- Au substituting for Si at the Σ5 (001) twist grain boundary in diamond-cubic Si, most stable site, charge 0, one solute atom per 1.48 nm²: DFT-r2SCAN nearest Si neighbour distance from the Au solute 2.43 Å, Bader partial charge of the Au impurity atom -1.05 e, Hirshfeld magnetic moment on the Au solute atom 0.18 μB, Voronoi volume of the Au solute 21.9 Å³